Simulation summary

Formula & Space group & Case & Theory & Remark & Result \\
\hline
ordered ZnS$_{0.5}$Se$_{0.5}$(11$\bar{2}$0) surface & R3m & slab thickness = 5.9 Å & rev-vdW-DF2 & - & calculated minimum direct energy gap 2.014 eV \\
Si2C & Fd-3m & (001) surface, 8.1 Å film & PET-OMAD-S (machine-learned potential) & - & γ$_{surf}$ 0.91 J m-2 \\
Pd (palladium) & - & Ag substitutional, x_Ag = 3.7% & DFT-PBEsol & doubtful & N(E) within ~0.4 eV of E$_F$ 1.508 states/eV per atom \\
ordered GaAs$_{0.8}$Sb$_{0.2}$(100) surface & Imm2 & slab thickness = 6.1 Å & DFT-PBE & - & conduction band minimum below the vacuum level 4.58 eV \\
Pt2Pd3 & Immm & (110) surface, 9.1 Å film & EAM (force field) & - & γ$_{surf}$ 1.83 J m-2 \\
TiSiC$_2$ & R3m & Sc atom occupying a Ti lattice site, ε$_{biaxial}$ = -1%, strain plane (0001) in the ordered-cell basis, doping level 1/16 & rev-vdW-DF2 & - & calculated maximum gap around the Fermi energy 1.209 eV; calculated energy of the lowest unoccupied state relative to the highest occupied state 0.000 eV \\
CdGeBr4Cl2 & - & sheet & optB88-vdW & - & ionization potential (IP) 7.13 eV \\
ZrWCS & P$\bar{6}$m2 & O atom occupying a S lattice site (next to 6 Zr), 1 out of 8 & DFT-PBE & - & N(E) within ~0.4 eV of E$_F$ 0.388 states/eV per atom \\